Within PBE+D3, a sheet of Bi2Te2Se (remark: doubtful) is found to have an E$_{vac}$ − E$_{CBM}$ of 4.42 eV.
A sheet of SnGeBi4Te8 (+2% uniaxial strain in its plane, at right angles to a shortest lattice vector) was studied in optB86b-vdW (remark: doubtful), where its E$_{vac}$ − E$_{CBM}$ equals 5.13 eV.
Within DFT (r2SCAN), a sheet of InTe is found to have an E$_{vac}$ − E$_{CBM}$ of 3.76 eV.
A freestanding sheet of ordered In$_{0.5}$Ga$_{0.5}$S (same cell size and shape as InGaSe$_2$) was studied in DFT-PBE, where its E$_{vac}$ − E$_{CBM}$ equals 5.03 eV.
A sheet of InSb3Se2Te4 (on the lattice of BiSb3Se2Te4) was studied in DFT-PBE (remark: doubtful), where its E$_{vac}$ − E$_{CBM}$ equals 4.50 eV.
Within DFT-PBE, a freestanding sheet of MgO is found to have an E$_{vac}$ − E$_{CBM}$ of 1.99 eV.
A freestanding sheet of GaTe was studied in DFT (LDA), where its E$_{vac}$ − E$_{CBM}$ equals 3.98 eV.
Within DFT (r2SCAN), a sheet of SbAlSe2Te (remark: doubtful) is found to have an E$_{vac}$ − E$_{CBM}$ of 4.18 eV.